DFT results

Q: What does HSE06 + spin-orbit coupling give for the junction between In$_{0.25}$Al$_{0.125}$Ga$_{0.625}$N and AlGaN (Al content 62.5%), strained to GaN (0001) (remark: this method failed a lab check: barrier for holes)?
A: The valence-band edge of In$_{0.25}$Al$_{0.125}$Ga$_{0.625}$N above that of Al$_{0.625}$Ga$_{0.375}$N is 0.509 eV.

Q: What does HSE06 + spin-orbit coupling give for Ge/Si0.90625Sn0.09375 on Si(001) (remark: the electron barrier from the first layer into the second missed its lab check)?
A: The valence-band edge of Ge above that of Si$_{0.90625}$Sn$_{0.09375}$ is 0.737 eV.